[PET-OMat-S (machine-learned potential)] MnInCu2Se4 [No. 121]: stiffness matrix element C44 = 21.81 GPa, polycrystalline Poisson's ratio ν (Hill average) = 0.373, longitudinal sound speed in the polycrystalline material = 3.790 km s⁻¹, v_t (polycrystal) = 1.704 km s⁻¹, elastic Debye temperature θ_D = 199.0 K
[MACE-MPA-0 (machine-learned potential)] InHfTaC [No. 164]: stiffness matrix element C44 = 85.65 GPa, polycrystalline Poisson's ratio ν (Hill average) = 0.261, longitudinal sound speed in the polycrystalline material = 4.880 km s⁻¹, v_t (polycrystal) = 2.774 km s⁻¹, elastic Debye temperature θ_D = 358.4 K
[MACE-MPA-0 (machine-learned potential)] Hg2Au2Ba3As4 [No. 164]: stiffness matrix element C44 = 19.79 GPa, polycrystalline Poisson's ratio ν (Hill average) = 0.271, longitudinal sound speed in the polycrystalline material = 3.204 km s⁻¹, v_t (polycrystal) = 1.797 km s⁻¹, elastic Debye temperature θ_D = 195.4 K
[DFT-PBEsol] AlGa3As2Sb2 [No. 156]: stiffness matrix element C44 = 27.53 GPa, polycrystalline Poisson's ratio ν (Hill average) = 0.265, Vickers hardness (empirical model) = 5.004 GPa, longitudinal sound speed in the polycrystalline material = 4.504 km s⁻¹, v_t (polycrystal) = 2.547 km s⁻¹, elastic Debye temperature θ_D = 286.2 K